DFT results

OH-terminated monoclinic HfO2(-111) (2.3 terminal and 2.3 bridging OH nm⁻²), (cyclopentadienyl)tris(dimethylamido)hafnium adsorbed, 1.31 nm² cell by rev-vdW-DF2//r2SCAN+rVV10 (remark: not checked against measurements) => molecular adsorption energy (negative if bound) -1.07 eV
amorphous SiO2 surface bearing 4.1 OH groups per nm², reaction O-H* + RuO4 → O-RuO3(OH)* at a full inhibitor layer of (dimethylamino)dimethyl(octyl)silane (bound by SiMe2(nOct)(NMe2) + H* → SiC10H23* + C2H7N; 2.8 per nm²), 1.45 nm² cell, gas at 10 Pa by transition-state theory on HSE06-D3(BJ)//r2SCAN+rVV10 (remark: not checked against measurements; an unconfirmed saddle; one patch of a glass that a learned potential made; the slab has a lower form; with estimated vibrations) => log10 of the rate constant of the reaction from the adsorbed state in s⁻¹ (250 °C) -8.1
bare W(110), reaction [C4H10O3Si]H* + Hf(NMe2)4 → [C4H10O3Si]Hf(NMe2)3* + HNMe2 (Hf(NMe2)4 = tetrakis(dimethylamido)hafnium) at a full inhibitor layer of butyltrihydroxysilane (bound by Si(nBu)(OH)3 → SiC4H11O3* + ½ H2; 5.4 per nm²), less one molecule per cell,, 1.48 nm² cell, gas at 10 Pa by transition-state theory on optB88-vdW//r2SCAN+rVV10 (remark: not checked against measurements; the reference layer relaxed to a lower form; with estimated vibrations) => log10 of the net rate per site in s⁻¹, ignoring competing reactions (150 °C) -12.3, log10 of the net rate per site in s⁻¹, ignoring competing reactions (250 °C) -11.3, log10 of the net rate per site in s⁻¹, ignoring competing reactions (350 °C) -10.5
hydroxylated monoclinic ZrO2(-111), with 4.5 bridging OH per nm², reaction [C4H8O]H* + MoCl5 → [C4H8O]MoCl4* + HCl at a full inhibitor layer of butanal (bound by butanal + H* → C4H9O*; 3.0 per nm²), less one molecule per cell,, 1.33 nm² cell by rev-vdW-DF2//r2SCAN+rVV10 (remark: not checked against measurements; other bonds change too) => transition-state energy (relative to the separated reactants) -0.96 eV, activation barrier (from the adsorbed state) 0.36 eV, reaction energy (from the separated reactants to the separated products) -1.74 eV
pristine Ru(0001), bis(ethylcyclopentadienyl)ruthenium adsorbed on a full inhibitor layer of CF3C2H4SH (bound by CF3C2H4SH → C3H4SF3* + ½ H2; 5.7 per nm²), less one molecule per cell,, 1.57 nm² cell by r2SCAN+rVV10 (remark: not checked against measurements; the reference layer relaxed to a lower form) => molecular adsorption energy (negative if bound) -0.79 eV
pristine Cu(111), reaction Ru(tmm)(CO)3 → Ru(tmm)(CO)2* + CO* (Ru(tmm)(CO)3 = tricarbonyl(trimethylenemethane)ruthenium) at a full inhibitor layer of p-toluidine (bound by toluidine → C7H8N* + ½ H2; 4.0 per nm²), 1.48 nm² cell by r2SCAN+rVV10 (remark: a surface atom is drawn up, over an unknown barrier; an unconfirmed saddle; the inhibitors move aside, over an unknown barrier) => reacting Ru-C distance at the transition state 2.54 Å, reacting Ru-Cu distance at the transition state 2.68 Å, reacting C-Cu distance at the transition state 2.12 Å
amorphous WO3 slab with a surface OH density of 4.1 per nm², modeling the native oxide on tungsten, MoCl5 adsorbed on a full inhibitor layer of trimethoxy(propyl)silane (bound by Si(nPr)(OMe)3 + H* → SiC5H13O2* + CH4O; 2.0 per nm²), less one molecule per cell,, 1.46 nm² cell by rev-vdW-DF2//r2SCAN+rVV10 (remark: not checked against measurements; one patch of a glass that a learned potential made) => molecular adsorption energy (negative if bound) -0.85 eV
bare TiN(100), reaction [C6H6N]* + Ru(chd)(CO)3 → [C6H6N]Ru(chd)(CO)2* + CO (Ru(chd)(CO)3 = tricarbonyl(1,3-cyclohexadiene)ruthenium) at a full inhibitor layer of aniline (bound by aniline → C6H6N* + ½ H2; 4.5 per nm²), less one molecule per cell,, 1.78 nm² cell by rev-vdW-DF2//r2SCAN+rVV10 (remark: not checked against measurements; a spectator ligand has slipped on or left its metal; an unconfirmed saddle) => transition-state energy (relative to the separated reactants) 2.11 eV, activation barrier (from the adsorbed state) 2.61 eV
clean (110) surface of NiAl, reaction [C4H9S]* + HfCl4 → Cl* + [C4H9S]HfCl3 at a full inhibitor layer of butanethiol (bound by BuSH → C4H9S* + ½ H2; 6.5 per nm²), less one molecule per cell,, 0.92 nm² cell by rev-vdW-DF2//r2SCAN+rVV10 (remark: not checked against measurements; a structure isn't fully relaxed; the reference layer relaxed to a lower form; the top may be a constrained point on the way into the layer) => transition-state energy (relative to the separated reactants) 3.22 eV
β-Si3N4(0001) with 6.0 Si-H and 6.0 NH per nm², reaction Si-H* + MoF6 → Si-F* + MoHF5, 1.50 nm² cell, gas at 10 Pa by transition-state theory on optB88-vdW//r2SCAN+rVV10 (remark: r2SCAN+rVV10 missed its lab check on sticking probabilities) => log10 of the reverse rate constant in s⁻¹ (250 °C) 2.5, log10 of the reaction probability per collision (250 °C) -8.4